Calculated properties

| crystal | space group | method | mean electron mass [electron masses] |
|---|---|---|---|
| InTaO4 | C2/m | r²SCAN | 0.73 |
| AgN₂HO₆ | C2/c | r2SCAN+rVV10 | 6.40 |
| LaEuCuO₄ | I4mm | r²SCAN | 0.84 |
| C₁₃H₁₄BrN₃O₂ | P1̄ | r2SCAN+rVV10 | 6.00 |
| Cs3BaMg2Br9 | P-3m1 | r2SCAN+rVV10 | 0.36 |
| PbSnF₆ | R3̄ | r²SCAN | 0.71 |
| Ca2SnS4 | Cmmm | r2SCAN+rVV10 | 0.33 |
| NaYZn(SO₄)₃ | R3c | r²SCAN | 0.55 |
| Na₂NiPuO₆ | P2₁/c | r2SCAN+U | 7.00 |
| Tl₃Mg₂F₇ | I4/mmm | r²SCAN | 0.74 |
| KAgAlF₆ | C2 | r²SCAN | 16.00 |
| KPb₂(CO₃)₂F | P6₃/mmc | r2SCAN+rVV10 | 0.58 |
| FrAuUTe3 | Cmcm | r2SCAN+rVV10 | 2.30 |
| CsRbCl₂F₈ | I4̄ | r²SCAN | 2.20 |
| Cs₂Cd₂Te₂Se | C2/m | r2SCAN+rVV10 | 0.41 |
| C₇H₅Cl₂NO | Cc | r2SCAN+rVV10 | 5.60 |